Simulation summary

* HfTa2Ge2 (hafnium tantalum germanide) [P4/mbm, No. 127], (100) facet, 6.9-Å-thick slab: r2SCAN meta-GGA average nearest-neighbor distance ⟨dNN⟩ 2.659 Å, slab thickness d between the centres of the outermost atoms 5.539 Å, separation of the closest pair of atoms 2.609 Å
* Hg2 S1 Te1 [I-42d, No. 122], (110) facet, 4.4-Å-thick slab: r²SCAN+SOC (remark: doubtful: it includes the strain energy of another functional's geometry) surface energy per unit area 0.1 J m-2
* Ba6PtAu2Zn [R3]: HSE03 average DOS within approximately ±0.4 eV of the Fermi level 0.705 states/eV per atom
* Ag4Al3 [C2/m], (110) surface, 8.3 Å film: HSE12s (remark: doubtful) average DOS within approximately ±0.2 eV of the Fermi level 0.234 states/eV per atom